Simulation summary

1. KSc3In2Se6 (potassium scandium indium selenide) (#12): HSE06 calculated least direct gap 1.43 eV, calculated band gap with spin-orbit coupling 1.04 eV
2. K3GdBr6 (potassium gadolinium bromide) (#14): HSE06 calculated least direct gap 5.57 eV
3. NaLiBi2O6 (sodium lithium bismuth oxide) (#2): HSE06 calculated least direct gap 2.90 eV, calculated band gap with spin-orbit coupling 2.76 eV, density 6.65 g/cm³, energy above competing phases 19 meV/atom
4. ZnGaAlGeN4 (I-4): HSE06 calculated least direct gap 3.69 eV, calculated band gap with spin-orbit coupling 3.69 eV, density 5.44 g/cm³, energy above competing phases 11 meV/atom
5. Cs3Ti8O16 (cesium titanium oxide) (#8): r2SCAN calculated least direct gap 0.34 eV
6. Na2GaIO6 (#14): HSE06 calculated least direct gap 2.87 eV
7. Cs2Mo3Te4 (Pm-3m): HSE06 calculated least direct gap 1.50 eV, calculated band gap with spin-orbit coupling 1.26 eV
8. Ba7Sr6Hg(O2)14 (#1): HSE06 calculated least direct gap 3.34 eV
9. Ba4VN4 (barium vanadium nitride) (#2): HSE06 calculated least direct gap 0.46 eV, calculated band gap with spin-orbit coupling 0.37 eV
10. Sr3In2O6 (strontium indium oxide) (#167): HSE06 calculated least direct gap 4.16 eV, calculated band gap with spin-orbit coupling 3.89 eV
11. Ca2ZrO3 (calcium zirconium oxide) (#194): r²SCANh calculated least direct gap 1.46 eV, calculated band gap with spin-orbit coupling 1.20 eV, density 4.73 g/cm³, energy above competing phases 88 meV/atom
12. CaGaAlSiN4 (#144): HSE06 calculated least direct gap 4.28 eV